Calculated properties

Ra<sub>2</sub>PaP<sub>3</sub> (space group C2/m, No. 12) by r²SCAN+rVV10 → mean Bader charge (Ra) 1.36 e, mean Bader charge (Pa) 2.01 e, mean Bader charge (P) -1.58 e
VP<sub>5</sub>O<sub>15</sub> (space group P2<sub>1</sub>/m, No. 11) by r²SCAN+rVV10 → mean Bader charge (V) 2.33 e, mean Bader charge (P) 3.87 e, mean Bader charge (O) -1.45 e
La<sub>4</sub>Pt<sub>2</sub>In<sub>5</sub> (space group P2/m, No. 10) by r²SCAN → mean Bader charge (La) 1.42 e, mean Bader charge (Pt) -1.46 e, mean Bader charge (In) -0.55 e
Ca2Cu4GaSi3 (space group P-4m2) by r²SCAN → mean Bader charge (Ca) 1.39 e, mean Bader charge (Cu) -0.45 e, mean Bader charge (Ga) 0.06 e, mean Bader charge (Si) -0.34 e
Sn2Se3 (space group P-3m1) by r²SCAN+rVV10 → mean Bader charge (Sn) 1.09 e, mean Bader charge (Se) -0.72 e
NaZrVO<sub>5</sub> (space group C2/c, No. 15) by r²SCAN → mean Bader charge (Na) 0.91 e, mean Bader charge (Zr) 2.71 e, mean Bader charge (V) 2.29 e, mean Bader charge (O) -1.18 e
Cu<sub>6</sub>ZrWS<sub>8</sub> (space group F-43m, No. 216) by r²SCAN → mean Bader charge (Cu) 0.49 e, mean Bader charge (Zr) 1.87 e, mean Bader charge (W) 1.54 e, mean Bader charge (S) -0.79 e
AcScNpO<sub>6</sub> (space group P-31c, No. 163) by r²SCAN+U → mean Bader charge (Sc) 2.09 e, mean Bader charge (Ac) 2.41 e, mean Bader charge (Np) 2.81 e, mean Bader charge (O) -1.22 e
TaPt<sub>2</sub>Cu (space group Pmmn, No. 59) by r²SCAN → mean Bader charge (Ta) 1.75 e, mean Bader charge (Pt) -0.93 e, mean Bader charge (Cu) 0.10 e
MnTa<sub>2</sub>F<sub>12</sub> (space group P-1, No. 2) by r²SCAN+U+rVV10 → mean Bader charge (Mn) 1.70 e, mean Bader charge (Ta) 3.28 e, mean Bader charge (F) -0.69 e
Zr3Rh7Si4 (space group C2/m) by r²SCAN → mean Bader charge (Zr) 1.76 e, mean Bader charge (Rh) -0.98 e, mean Bader charge (Si) 0.40 e
CaCuF<sub>5</sub> (space group P2<sub>1</sub>/c, No. 14) by r²SCAN → mean Bader charge (Ca) 1.71 e, mean Bader charge (Cu) 1.79 e, mean Bader charge (F) -0.70 e